Calculated properties

compound  symmetry  system  method  remark  A_iso(²⁹Si) [MHz]  ²⁹Si anisotropic hyperfine parameter b (with A∥ = a + 2b) [MHz]
diamond cubic elemental silicon  Fd3̄m, cubic  Nbᵢ, charge +1, spin 1, about C3v symmetry, nucleus: Si with 4 Si at 2.34 to 2.46 Å and 1 Nb at 2.81 Å, 2.81 Å from the atom with the most spin, mean of 3 alike  HSE06  sensitive to the k-mesh; the isotropic part lacks core polarization  1.52  -2.35
beta-trisilicon tetranitride  -  O_N-C_Si associate, charge -2, spin 1/2, on the N site with 3 Si at a mean 1.74 Å, about C1 symmetry, nucleus: Si with 4 N at 1.71 to 1.74 Å, 2.51 Å from the atom with the most spin  HSE06  the isotropic part lacks core polarization  -63.1  -3.78
4H-carborundum  P6₃mc, hexagonal  B_Si-B_C associate, 4H polytype, charge -1, spin 1/2, on the hexagonal site of Si and the quasi-cubic site of C, about Cs symmetry, nucleus: Si with 4 C at 1.89 to 1.92 Å, 3.05 Å from the atom with the most spin  HSE06  the isotropic part lacks core polarization  -10.8  -2.38
alpha-quartz silicon dioxide  -  N_O-Al_Si associate, charge +1, spin 1/2, about C1 symmetry, nucleus: Si with 4 O at 1.59 to 1.65 Å, 4.19 Å from the atom with the most spin  r2SCAN on HSE06 geometries  the isotropic part lacks core polarization  -5.73  -0.68